PBEsol gives the band of the antisymmetric deformation of CH3 bonded to N (mixed with the antisymmetric deformation of CH3 bonded to C; scissor of CH2 bonded to C and N; 4 modes per cell) at the reacting site before the step (O)2Hf(NEtMe)2* + H2O → (O)2Hf(NEtMe)(OH)* + HNEtMe (earlier: Hf(NEtMe)4 binds at O-H and loses NEtMe as HNEtMe, then the grafted group loses NEtMe as HNEtMe to another O-H) on SiO2 (amorphous, surface OH: 4.1 nm⁻²) (1.5 nm² cell) (remark: not checked against measurements; one small patch, and a learned potential made the glass) an infrared intensity (per cell, field normal to the surface) of 7.1 km/mol.

PBEsol gives the band of the rock of SiH3 bonded to Si (mixed with the motion of the slab's own bonds; 4 modes per cell) at the reacting site after the step Si2H6(g) → SiH3* + SiH3* (at two neighbouring top atoms (bare Si and bare Si)) on otherwise H-covered Si(111) (1.2 nm² cell) (remark: not checked against measurements; the product may have lower forms; rough, from few k-points) an infrared intensity (per cell, summed over both in-plane directions) of 18 km/mol.

r²SCAN+rVV10 predicts that the band of the rock of CH3 bonded to N (the lower in wavenumber of 2 such; one mode per cell) at the reacting site after the step N-Hf(NH2)(NEtMe)2* + NH3 → N-Hf(NH2)2(NEtMe)* + HNEtMe (earlier: Hf(NEtMe)4 binds at N-H and loses NEtMe as HNEtMe, then NH3 replaces the grafted group's NEtMe with NH2, releasing HNEtMe) on β-Si3N4(0001) with 6.0 NH2/nm² and 6.0 NH/nm² (1.5 nm² cell) (remark: not checked against measurements; the product may have lower forms) has an infrared intensity (per cell, field normal to the surface) of 0.1 km/mol.

r²SCAN+rVV10 gives the band of the O-H stretch of hydrogen-bonded OH bonded to two Hf (3 modes per cell) at the reacting site before the step O-H* + MoO2Cl2 → O-MoO2Cl* + HCl on OH-terminated monoclinic HfO2(001) (7.6 bridging OH nm⁻²) (1.1 nm² cell) (remark: not checked against measurements) an infrared intensity (per cell, field normal to the surface) of 12 km/mol.

r²SCAN+rVV10 predicts that the band of the symmetric C-H stretch of CH3 bonded to Si (2 modes per cell) at the reacting site after the step SiMe2(NMe2)2 → SiMe2(NMe2)* + NMe2* on clean alpha-Al2O3 (0001) (1.4 nm² cell) (remark: not checked against measurements; other bonds also changed, which the equation doesn't show; the product may have lower forms) has an infrared intensity (per cell, field normal to the surface) of 11 km/mol.

r²SCAN+rVV10 predicts that the band of the O-H stretch of OH bonded to Ga (one mode per cell) at the reacting site before the step O-H* + TiCl4 → O-TiCl3* + HCl on amorphous InGaZnO4 with 6.9 OH per nm² (1.2 nm² cell) (remark: not checked against measurements; one small patch, and a learned potential made the glass) has an infrared intensity (per cell, field normal to the surface) of 7.9 km/mol.